intermetallic WCo7 (space group I4/mmm) was studied in r2SCAN meta-GGA (remark: doubtful: it includes the strain energy of another functional's geometry), where its formation energy from the elements equals 0.12 eV atom⁻¹. ZnCd2SSe2 (space group Cmc2_1) (+2.4% uniaxial strain along [100]) was studied in mBJ, where its average electron effective mass equals 0.20 m0. SrGeF (space group R-3m) (+4.5% shear strain between [1-100] and [11-20]) was studied in HSE06 hybrid DFT, where its calculated lowest direct bandgap equals 1.049 eV, its strain energy equals 4.966 meV atom⁻¹ and its shear stress equals 1.678 GPa. C10H10Cl4N2Pt (space group C2/m) (at 6 GPa) was studied in rVV10, where its hole conductivity effective mass (directional harmonic mean) equals 3.079 m0. Within HSE06 hybrid DFT, CdCr2VO6 (space group R3) (R3 order with 12% unlike pairs) is found to have a total magnetic moment per atom of 0.70 μB/atom. Within r2SCAN meta-GGA, ScAlO3 (scandium aluminum oxide) (space group P6_3/mmc) (remark: without LO-TO splitting) is found to have a highest Γ-point phonon frequency of 788 cm⁻¹. Within r2SCAN meta-GGA, Ni3Tl2SeS (space group R3m) is found to have an average volume per atom of 17.8 Å3/atom. intermetallic Ti2Ag (space group I4/mmm) (+0.75% uniaxial strain along [100]) was studied in r2SCAN meta-GGA, where its c-axis length equals 11.76 Å, its density equals 6.581 g/cm^3, its mean distance to the closest neighbouring atom equals 2.829 Å, its shortest bond length from Ag to its first coordination sphere equals 2.903 Å, its longest Ag–neighbour distance in the first coordination sphere equals 2.964 Å and its mean transverse normal strain equals -0.248 %. When unstrained Ti2Ag (MoSi2 type (C11b), I4/mmm) is measured, c = 11.82 Å.